Simulation summary

1. K4F3Br [Pmmm]: GGA-PBEsol m_e* 0.49 m0